Computed values

Q: What does r2SCAN+rVV10 give for a surface Ir atom (bonded to 9 Ir, and to 2 C of the adsorbate; 0.2 Å above the adsorbate-free surface's top heavy atom; one of 2 alike) beside intact adsorbed pyrrole on bare (111)-oriented iridium surface (coverage 0.98 per nm²)?
A: The minimum Ir–Ir bond length is 2.70 Å, the largest bond length d(Ir–Ir) is 2.86 Å, the minimum Ir–C bond distance to the adsorbed species is 2.11 Å and the longest surface–adsorbate Ir–C bond is 2.17 Å.